Compound, Symmetry, System, Theory, Remark, Work function [eV]
In2S2Se, -, "neutral vacant Se site (VSe) in a sheet, 35-atom cell", r2SCAN meta-GGA, -, 5.2
Ba2ScO4, I4/mmm, "(001) face, 19.8 Å film", r2SCAN meta-GGA, -, 4.3
MgZr2Au3, -, "thin (101)-oriented layer, about 12 Å thick ({301} on the underlying tetragonal axes)", BLYP, -, 3.7
CoCu2Al4, -, "thin (100)-oriented layer, about 12 Å thick (on the ordered crystal's own axes)", HSE06 hybrid DFT, -, 4.2
BaAuGe, P-6m2, "(11-20) surface, 8.9 Å film", r2SCAN meta-GGA, -, 3.1
TiPt2Zn2, C2/m, "(110) surface, 9.8 Å film", vdW-DF-C09, -, 4.6
Pd8AuSn2, C2/m, "(001) face, 12.1 Å film", DFT (PBEsol), -, 4.7
Co2NiAl3, P3m1, "(11-20) face, 6.7 Å film", r2SCAN meta-GGA, doubtful, 4.2